Computed values

rock-salt NiO | r²SCAN+U | ratio of bulk modulus to shear modulus: 1.97 | v_l: 7.25 km s⁻¹ | v_t: 3.99 km s⁻¹ | Debye sound velocity v_D: 4.44 km s⁻¹ | Debye temperature θ_D: 633 K | κ_L,min: 1.9 W/m·K [experiment: longitudinal speed of sound = 6.58 km/s (298 K), transverse speed of sound = 3.68 km/s (293 K), Debye temperature = 578 K (NaCl structure, from elastic constants, from measured elastic constants)]
Ga6Ti10N in P-31m | r²SCAN (remark: metallic, and in good metals electrons carry most of the heat) | ratio of bulk modulus to shear modulus: 1.49 | v_l: 6.63 km s⁻¹ | v_t: 3.94 km s⁻¹ | Debye sound velocity v_D: 4.36 km s⁻¹ | Debye temperature θ_D: 523 K | κ_L,min: 1.3 W/m·K
GaMn4Cr in C2/m | r²SCAN (remark: metallic, and in good metals electrons carry most of the heat) | ratio of bulk modulus to shear modulus: 1.50 | v_l: 5.00 km s⁻¹ | v_t: 2.97 km s⁻¹ | Debye sound velocity v_D: 3.29 km s⁻¹ | Debye temperature θ_D: 401 K | κ_L,min: 1.0 W/m·K
SnZrSc3 in P2_1/m | r²SCAN (remark: metallic, and in good metals electrons carry most of the heat) | ratio of bulk modulus to shear modulus: 1.83 | v_l: 5.11 km s⁻¹ | v_t: 2.87 km s⁻¹ | Debye sound velocity v_D: 3.20 km s⁻¹ | Debye temperature θ_D: 335 K | κ_L,min: 0.75 W/m·K
Ni3MgSr2Ge4 in P-4m2 | r²SCAN (remark: metallic, and in good metals electrons carry most of the heat) | ratio of bulk modulus to shear modulus: 1.85 | v_l: 4.89 km s⁻¹ | v_t: 2.74 km s⁻¹ | Debye sound velocity v_D: 3.05 km s⁻¹ | Debye temperature θ_D: 344 K | κ_L,min: 0.83 W/m·K
C10H10N2O3 in P-1 | r²SCAN+rVV10 | ratio of bulk modulus to shear modulus: 2.54 | v_l: 4.54 km s⁻¹ | v_t: 2.31 km s⁻¹ | Debye sound velocity v_D: 2.59 km s⁻¹ | Debye temperature θ_D: 379 K | κ_L,min: 1.2 W/m·K
IrRhPdS4 in Imma | r²SCAN (remark: metallic, and in good metals electrons carry most of the heat) | ratio of bulk modulus to shear modulus: 5.94 | v_l: 4.68 km s⁻¹ | v_t: 1.73 km s⁻¹ | Debye sound velocity v_D: 1.97 km s⁻¹ | Debye temperature θ_D: 226 K | κ_L,min: 0.67 W/m·K
Zn2OS in I-42d | r²SCAN | ratio of bulk modulus to shear modulus: 2.78 | v_l: 5.73 km s⁻¹ | v_t: 2.82 km s⁻¹ | Debye sound velocity v_D: 3.17 km s⁻¹ | Debye temperature θ_D: 381 K | κ_L,min: 1.0 W/m·K
SnZnCa in P6_3/mmc | r²SCAN (remark: metallic, and in good metals electrons carry most of the heat) | ratio of bulk modulus to shear modulus: 1.28 | v_l: 4.38 km s⁻¹ | v_t: 2.71 km s⁻¹ | Debye sound velocity v_D: 2.99 km s⁻¹ | Debye temperature θ_D: 304 K | κ_L,min: 0.64 W/m·K
TaGa2SbO8 in Cmmm | r²SCAN | ratio of bulk modulus to shear modulus: 1.97 | v_l: 7.07 km s⁻¹ | v_t: 3.89 km s⁻¹ | Debye sound velocity v_D: 4.33 km s⁻¹ | Debye temperature θ_D: 583 K | κ_L,min: 1.7 W/m·K
Zn2Ni4Sc3 in C2/m | r²SCAN (remark: metallic, and in good metals electrons carry most of the heat) | ratio of bulk modulus to shear modulus: 3.11 | v_l: 5.15 km s⁻¹ | v_t: 2.44 km s⁻¹ | Debye sound velocity v_D: 2.75 km s⁻¹ | Debye temperature θ_D: 330 K | κ_L,min: 0.91 W/m·K
AlNiFeTi in F-43m | r²SCAN (remark: metallic, and in good metals electrons carry most of the heat) | ratio of bulk modulus to shear modulus: 1.68 | v_l: 6.89 km s⁻¹ | v_t: 3.97 km s⁻¹ | Debye sound velocity v_D: 4.41 km s⁻¹ | Debye temperature θ_D: 566 K | κ_L,min: 1.5 W/m·K